formula, symmetry, case, method, remark, result
NbPdCu4, F-43m, -, r2SCAN, -, mean density of states in a window of roughly ±0.4 eV centred on E_F 0.512 states/eV per atom
Ti3NiS6, P-31c, "Co substituting for Ni, 1 in 4", HSE06, -, mean density of states in a window of roughly ±0.4 eV centred on E_F 0.316 states/eV per atom
MgZr4Zn, P4/mmm, "Sc on the Zr site (next to 4 Mg and 8 Zr), sublattice concentration 1/16", PBEsol, -, mean density of states in a window of roughly ±0.4 eV centred on E_F 0.937 states/eV per atom
V5Co, Cmmm, "neutral interstitial C atom, supercell of 36 atoms", r2SCAN+rVV10, -, mean density of states in a window of roughly ±0.4 eV centred on E_F 0.979 states/eV per atom
LaFePtB2, F222, -, BEEF-vdW, "doubtful: the average over energy may be far from the value at the Fermi level itself, and can even change the other way", mean density of states in a window of roughly ±0.4 eV centred on E_F 0.495 states/eV per atom
WIrO6, Fm-3m, "Nb on the W site, sublattice concentration 1/4", r2SCAN+rVV10, -, mean density of states in a window of roughly ±0.4 eV centred on E_F 0.492 states/eV per atom
Au3Cu3Ga, P63/m, -, PBEsol, -, mean density of states in a window of roughly ±0.4 eV centred on E_F 0.288 states/eV per atom
Mg2Hf2Pt3, Cm, -, PBEsol, doubtful: it relaxed to a cell whose proportions differ from the given one's by over 8%, mean density of states in a window of roughly ±0.4 eV centred on E_F 0.389 states/eV per atom
Sc5Pd4Si6, C2/m, -, r2SCAN+D3(BJ), -, mean density of states in a window of roughly ±0.4 eV centred on E_F 0.290 states/eV per atom
NbW3S2Se6, Imm2, "neutral S vacancy, 24-atom cell", rVV10, -, mean density of states in a window of roughly ±0.4 eV centred on E_F 0.320 states/eV per atom
Zr3TiTe8, C2/m, -, r2SCAN+D3(BJ), -, mean density of states in a window of roughly ±0.4 eV centred on E_F 0.312 states/eV per atom
Ti3ZnCN, P-3m1, "Si substituting for C, 1 in 8", r2SCAN, -, mean density of states in a window of roughly ±0.4 eV centred on E_F 0.435 states/eV per atom
Hf2PdAg3, P4mm, "Au on the Pd site, sublattice concentration 1/4", GAM, -, mean density of states in a window of roughly ±0.4 eV centred on E_F 0.469 states/eV per atom
CrIr2Rh, I4/mmm, "neutral antisite Rh on the Cr sublattice, supercell of 32 atoms", PBEsol, -, mean density of states in a window of roughly ±0.4 eV centred on E_F 1.030 states/eV per atom; spin polarisation in the vicinity of the Fermi level 9.92 %; total spin magnetic moment of the cell 5.649 μB; largest on-site spin moment 1.271 μB
Ca3Ga3Si, P-1, "neutral missing Ca atom (8-fold site), supercell of 28 atoms", HLE17, -, mean density of states in a window of roughly ±0.4 eV centred on E_F 0.510 states/eV per atom
TiMoTe4, P-3m1, "I substituting for Te (site 1 of 4), 1 in 24", HSE06, -, mean density of states in a window of roughly ±0.4 eV centred on E_F 0.202 states/eV per atom
Ag2AlTe3, Cc, "neutral missing Te atom (site 3 of 3), supercell of 36 atoms", mBEEF, -, mean density of states in a window of roughly ±0.4 eV centred on E_F 0.410 states/eV per atom
MgIrZn2O6, R3, -, OFR2, -, mean density of states in a window of roughly ±0.4 eV centred on E_F 0.545 states/eV per atom
Sb6S2Se2Te5, C2/m, "As on the Se site, 16.7% As substitution", rVV10, -, mean density of states in a window of roughly ±0.4 eV centred on E_F 0.312 states/eV per atom
BaMg2AgZn, I4mm, "Au on the Ag site, sublattice concentration 1/9", r2SCAN+SOC, -, mean density of states in a window of roughly ±0.4 eV centred on E_F 0.628 states/eV per atom
SrMg6Zn4, P-6m2, -, rev-vdW-DF2, -, mean density of states in a window of roughly ±0.4 eV centred on E_F 0.384 states/eV per atom
Ba2Sr2Ca3, R-3m, "La on the Ca site (next to 3 Ba, 1 Ca and 4 Sr), sublattice concentration 1/12", HSE06, -, mean density of states in a window of roughly ±0.4 eV centred on E_F 1.206 states/eV per atom
Y3Zn2Ga4, C2/m, "Zr on the Y site (site 2 of 2), sublattice concentration 1/9", HSE06, -, mean density of states in a window of roughly ±0.4 eV centred on E_F 0.375 states/eV per atom
Mn5FeGeGa, Amm2, -, HSEsol, -, mean density of states in a window of roughly ±0.4 eV centred on E_F 0.355 states/eV per atom; spin polarisation in the vicinity of the Fermi level -14.19 %; largest on-site spin moment 3.487 μB
LiUN2, I41/amd, "Y substituting for U, 12.5% Y", PBEsol+SOC, doubtful, mean density of states in a window of roughly ±0.4 eV centred on E_F 0.720 states/eV per atom; total spin magnetic moment of the cell 1.922 μB; largest on-site spin moment 0.449 μB; largest magnitude of the atomic orbital moment μ_L 0.641 μB
MgGa2, I4/mmm, "In on the Mg site, sublattice concentration 1/9", r2SCAN+D4, -, mean density of states in a window of roughly ±0.4 eV centred on E_F 0.368 states/eV per atom
Ca3Cu7MgZn, R-3m, -, PBEsol, -, mean density of states in a window of roughly ±0.4 eV centred on E_F 0.488 states/eV per atom
TaTiRh2Cu8, P-4m2, -, PBEsol, -, mean density of states in a window of roughly ±0.4 eV centred on E_F 0.530 states/eV per atom; ΔE_mix vs. F-43m TaRhCu4 and F-43m TiRhCu4 -2.881 meV/atom
Pd4Al7Co, Immm, small pair separation, PBEsol, -, mean density of states in a window of roughly ±0.4 eV centred on E_F 0.544 states/eV per atom; spin polarisation in the vicinity of the Fermi level -26.37 %; total spin magnetic moment of the cell 2.505 μB; largest on-site spin moment 1.444 μB
LaScAgGa, F-43m, "neutral antisite Sc on the La sublattice, supercell of 32 atoms", HSE06, -, mean density of states in a window of roughly ±0.4 eV centred on E_F 0.575 states/eV per atom
Hf5Si3, P63/mcm, "Be on the Si site, sublattice concentration 1/12", r2SCAN, -, mean density of states in a window of roughly ±0.4 eV centred on E_F 0.445 states/eV per atom
Ti3GaC, Cmmm, "neutral Ga interstitial, 30-atom cell", HISS, "doubtful: the average over energy may be far from the value at the Fermi level itself, and can even change the other way", mean density of states in a window of roughly ±0.4 eV centred on E_F 0.399 states/eV per atom